Simulation summary

We ran r2SCAN+U on AlAsCrO$_{6}$ (#163) and found that its first-neighbor distance r(As–O) is 1.83 Å, its first-neighbor distance r(Al–O) is 1.88 Å and its first-neighbor distance r(Cr–O) is 1.97 Å.